DFT results

wurtzite GaN (space group P6_3mc, hexagonal), Fe-As pair (Fe_Ga–As_N), charge +1, spin 2, about C3v symmetry, nucleus: Ga with 4 N at 1.92 to 1.98 Å, 2.85 Å from the atom with the most spin, mean of 3 alike
functional: HSE06
remark: may be spin-contaminated; the isotropic part lacks core polarization
⁶⁹Ga A-tensor eigenvalue of least magnitude: 4.94 MHz
gallium-69 hyperfine parameter along the principal axis of second-strongest coupling: 5.52 MHz
⁶⁹Ga principal hyperfine coupling constant (largest in magnitude): 7.53 MHz

cubic GaAs, Mn substitutional on Ga, charge 0, spin 2, about C3v symmetry, nucleus: Ga with 4 As at 2.45 to 2.46 Å, 4.0 Å from the atom with the most spin, mean of 3 alike
functional: HSE06
remark: the isotropic part lacks core polarization
⁶⁹Ga A-tensor eigenvalue of least magnitude: 16.4 MHz
gallium-69 hyperfine parameter along the principal axis of second-strongest coupling: 17.2 MHz
⁶⁹Ga principal hyperfine coupling constant (largest in magnitude): 17.4 MHz

α-quartz SiO2, Ge-Ga pair (Ge_Si–Ga_Si), charge 0, spin 1/2, about C1 symmetry, nucleus: Ga with 4 O at 1.75 to 2.01 Å, part of the defect, 2.01 Å from the atom with the most spin
functional: HSE06
remark: HSE06, which gave the structure, may spread the hole too far; the isotropic part lacks core polarization
⁶⁹Ga A-tensor eigenvalue of least magnitude: -39.2 MHz
gallium-69 hyperfine parameter along the principal axis of second-strongest coupling: -40.7 MHz
⁶⁹Ga principal hyperfine coupling constant (largest in magnitude): -43.8 MHz